How well do first-principles methods describe lapieite (CuNiSbS3)?

Density. Experiment gives 4.97 g/cm³ (lapieite) and 4.966 g/cm³ (lapieite, calculated from X-ray cell). Calculations give 4.814 g/cm³ with HSE06, 5.02 g/cm³ with r2SCAN and 5.13 g/cm³ with r2SCAN+rVV10.